Y₃SiS₂ in Immm / DFT (r2SCAN) / formation energy: -1.9 eV/atom
Fe₉Co₇ in Pm3̄m, Beᵢ / DFT (r2SCAN) / binding energy of one added Be atom: -3.39 eV / volume that one added Be atom takes up: 10.9 Å³ / change of the cell's net moment with one Be atom added: -0.50 μB
HfAsTe in Immm / r2SCAN+rVV10 / shear modulus: 68 GPa / Young's modulus: 165 GPa
Pd4SnSb in Pnma / DFT (r2SCAN) / bulk modulus: 141 GPa
Pd₄ZnSi(102) in Pnma / RPBE / work function: 4.4 eV
Cu₂RuO₅ in I4mm / r2SCAN+U+rVV10 / barrier to sliding: 2.26 meV/Å² / barrier to sliding, at the harder gap if there are two: 2.26 meV/Å²
MnCo2Ga3 in P4/mmm, (110) surface / DFT (r2SCAN) / surface energy: 1.5 J/m2
Zn₁₆Al₁₆O₁₅N₁₆Se in Cm / r2SCANh / theoretical band gap with spin-orbit coupling: 2.92 eV / density: 4.67 g/cm³ / energy above competing phases: 53 meV/atom
AgZnInSe₃ in C222₁, neutral V(Ag), Ag-rich / r2SCAN+rVV10 / formation energy: 0.7 eV
La₂ZnO₄ in Pnma / r2SCAN+rVV10 / bulk modulus: 88 GPa
Ca₃La₄O₉ in Cc / DFT (r2SCAN) / density: 5.69 g/cm³ / energy above competing phases: 70 meV/atom / cohesive energy: 6.41 eV/atom
wurtsalt ZnZrN2 in P3m1 / HSE06+D3 / theoretical band gap: 3.3 eV
PbSb₂Te₄ in R3̄m / r2SCAN+rVV10 / energy of the cheapest swap of two unlike atoms: 0.21 eV
Mg₃WO₆ in R3 / r2SCAN+rVV10 / magnetic moment: 0.0 μB/atom
PdGe64 in R-3m, interstitial H / r2SCAN, against HSE06's band edges / defect's donor level, below the conduction-band bottom: 0.11 eV / defect's deepest level, from the nearer band edge: 0.11 eV / defect's acceptor level, above the valence-band top: 0.35 eV / formation energy of interstitial H⁺ at the valence-band top: 1.52 eV
alpha-BaAl₂Ge₂(201) / DFT (r2SCAN) / surface energy: 0.8 J/m2
BiInTe in P2₁/m, neutral V(Te) / r2SCAN+rVV10 / change of the net moment by a vacancy: 0.00 μB
Cu₂SnSe₂S in Cc / hybrid DFT (HSE06) / theoretical least direct gap: 0.35 eV / theoretical band gap with spin-orbit coupling: 0.34 eV
Ra₂Mg(PO₄)₂ in P2₁/c / hybrid DFT (HSE06) / theoretical band gap: 6.0 eV
Sb₃AsTe₆ in P2₁/m, Brᵢ / the study of a defect (r2SCAN+rVV10, against HSE06's band edges) / defect's formation energy in mid-gap, under the growth that favours it: 1.12 eV
Ga₄GeAs₂Se in I4̄2m / hybrid DFT (HSE06) / theoretical band gap: 1.4 eV
Ca₄₈Ge₇MoO₆₄ in Fm3̄m / DFT (r2SCAN) / volume: 14 Å³/atom
Hg₇Cd₁₆IrSe₁₆S₈ in P1 / r2SCAN+rVV10 / formation energy: -0.5 eV/atom
Nb₃Se₂ in I4/mmm / r2SCAN+rVV10 / formation energy: -0.7 eV/atom